Simulation summary

r²SCAN run on monoclinic ordered ScIn₀.₅Ga₀.₅Si₂O₇ (#5) (remark: doubtful: it includes the strain energy of another functional's geometry) finished: ΔEf = -3.00 eV/atom
PET-OMat-S (machine-learned potential) run on tetragonal Cs2 Hg1 I6 Pd1 (#139) finished: ΔEf = -0.92 eV/atom
GGA-PBE run on tetragonal Co3 Fe4 Pt1 (#123) finished: ΔEf = -0.05 eV/atom
GGA-PBEsol run on orthorhombic Mo1 Si6 W2 (#21) finished: ΔEf = -0.44 eV/atom
PET-OMAD-S+D3(BJ) (machine-learned potential) run on bulk Janus 3R-MoSSe, two-dimensional structure, 1 ML finished: ΔEf = -0.73 eV/atom
GGA-PBEsol run on WGeSi (Cmcm) (remark: doubtful: it includes the strain energy of another functional's geometry) finished: ΔEf = -0.21 eV/atom
GGA-PBE run on orthorhombic Pd2 Pt4 Si3 (#38) finished: ΔEf = -0.63 eV/atom
GGA-PBEsol run on monoclinic ordered AlSb₀.₄As₀.₆ (#8) finished: ΔEf = -0.28 eV/atom
PBE+D3(BJ) run on monoclinic ordered MgGeAs₁.₅P₀.₅ (#5) (remark: doubtful: it includes the strain energy of another functional's geometry) finished: ΔEf = -0.23 eV/atom
GGA-PBE run on AlTaO4 (C2/m) (remark: doubtful: it includes the strain energy of another functional's geometry) finished: ΔEf = -2.92 eV/atom
revPBE+D3(BJ) run on tetragonal ordered Si₁.₅Ge₀.₅C (#119) (remark: doubtful: it includes the strain energy of another functional's geometry) finished: ΔEf = 0.13 eV/atom
LAK run on monoclinic Li1 Pd3 Pt6 (#6) (remark: doubtful: it includes the strain energy of another functional's geometry) finished: ΔEf = -0.12 eV/atom
PET-OMAD-S (machine-learned potential) run on monoclinic B2 Mo2 P2 Ta1 W3 (#6) finished: ΔEf = -0.36 eV/atom
GGA-PBE run on Fe2NiO3 (I4/mmm) finished: ΔEf = -0.71 eV/atom
GGA-PBEsol run on orthorhombic Cl1 F3 H2 In2 (#69) finished: ΔEf = -1.33 eV/atom
MACE-MPA-0 (machine-learned potential) run on Pb3S2Se (Immm) finished: ΔEf = -0.55 eV/atom